{"compound": "Bi₁₂NiO₂₀", "space_group": "C2, No. 5", "method": "r2SCAN+U", "phonon band centre [1/cm]": 256, "Debye temperature from the mean phonon frequency [K]": 491, "largest frequency gap in the phonon band structure [1/cm]": 47, "ZPE [meV per atom]": 47.6, "constant-volume specific heat capacity at 298 K [kJ/(kg K)]": 0.242}
{"compound": "hexagonal MnTe", "method": "r2SCAN+rVV10", "first moment of the normalized manganese partial phonon density of states [1/cm]": 121, "first moment of the normalized tellurium partial phonon density of states [1/cm]": 102}
{"compound": "Sr₄FePtO₈", "space_group": "Cmmm, No. 65", "method": "r2SCAN+U", "first moment of the normalized strontium partial phonon density of states [1/cm]": 133, "first moment of the normalized iron partial phonon density of states [1/cm]": 264, "first moment of the normalized platinum partial phonon density of states [1/cm]": 198, "first moment of the normalized oxygen partial phonon density of states [1/cm]": 349}
{"compound": "CrSbSe", "space_group": "P213", "method": "r²SCAN", "first moment of the normalized chromium partial phonon density of states [1/cm]": 210, "first moment of the normalized antimony partial phonon density of states [1/cm]": 125, "first moment of the normalized selenium partial phonon density of states [1/cm]": 154}
{"compound": "1T-PtSe₂", "method": "r2SCAN+rVV10", "first moment of the normalized platinum partial phonon density of states [1/cm]": 144, "first moment of the normalized selenium partial phonon density of states [1/cm]": 177}
{"compound": "BaB2Se4", "space_group": "Cc", "method": "r2SCAN+rVV10", "first moment of the normalized barium partial phonon density of states [1/cm]": 71, "first moment of the normalized boron partial phonon density of states [1/cm]": 587, "first moment of the normalized selenium partial phonon density of states [1/cm]": 154}
{"compound": "CoGaAlO₄", "space_group": "P4₁22, No. 91", "method": "r2SCAN+U", "first moment of the normalized cobalt partial phonon density of states [1/cm]": 223, "first moment of the normalized gallium partial phonon density of states [1/cm]": 241, "first moment of the normalized aluminum partial phonon density of states [1/cm]": 420, "first moment of the normalized oxygen partial phonon density of states [1/cm]": 497}
{"compound": "CeY₄N₅", "space_group": "I4/m, No. 87", "method": "r²SCAN", "first moment of the normalized cerium partial phonon density of states [1/cm]": 156, "first moment of the normalized yttrium partial phonon density of states [1/cm]": 182, "first moment of the normalized nitrogen partial phonon density of states [1/cm]": 378}
{"compound": "Ni2SiO4", "space_group": "Fd-3m", "method": "r2SCAN+U", "first moment of the normalized nickel partial phonon density of states [1/cm]": 237, "first moment of the normalized silicon partial phonon density of states [1/cm]": 563, "first moment of the normalized oxygen partial phonon density of states [1/cm]": 511}
{"compound": "Ca₂MgWO₆", "space_group": "P2₁/c, No. 14", "method": "r²SCAN", "first moment of the normalized calcium partial phonon density of states [1/cm]": 210, "first moment of the normalized magnesium partial phonon density of states [1/cm]": 335, "first moment of the normalized tungsten partial phonon density of states [1/cm]": 195, "first moment of the normalized oxygen partial phonon density of states [1/cm]": 441}
{"compound": "yavapaiite (KFe(SO₄)₂)", "method": "r2SCAN+U", "first moment of the normalized potassium partial phonon density of states [1/cm]": 107, "first moment of the normalized iron partial phonon density of states [1/cm]": 244, "first moment of the normalized sulfur partial phonon density of states [1/cm]": 683, "first moment of the normalized oxygen partial phonon density of states [1/cm]": 509}
{"compound": "In2O3", "space_group": "Pbcn", "method": "r²SCAN", "first moment of the normalized indium partial phonon density of states [1/cm]": 172, "first moment of the normalized oxygen partial phonon density of states [1/cm]": 426}
{"compound": "EuBr₂", "space_group": "P4/n, No. 85", "method": "r2SCAN+rVV10", "first moment of the normalized europium partial phonon density of states [1/cm]": 78, "first moment of the normalized bromine partial phonon density of states [1/cm]": 100}
{"compound": "FeB-type ZrGe", "method": "r²SCAN", "first moment of the normalized zirconium partial phonon density of states [1/cm]": 172, "first moment of the normalized germanium partial phonon density of states [1/cm]": 183}
{"compound": "BaSn(PO₄)₂", "space_group": "P3̄, No. 147", "method": "r²SCAN", "first moment of the normalized barium partial phonon density of states [1/cm]": 82, "first moment of the normalized tin partial phonon density of states [1/cm]": 215, "first moment of the normalized phosphorus partial phonon density of states [1/cm]": 650, "first moment of the normalized oxygen partial phonon density of states [1/cm]": 507}
{"compound": "O3-type NaCrO₂", "method": "r2SCAN+U", "first moment of the normalized sodium partial phonon density of states [1/cm]": 241, "first moment of the normalized chromium partial phonon density of states [1/cm]": 316, "first moment of the normalized oxygen partial phonon density of states [1/cm]": 465}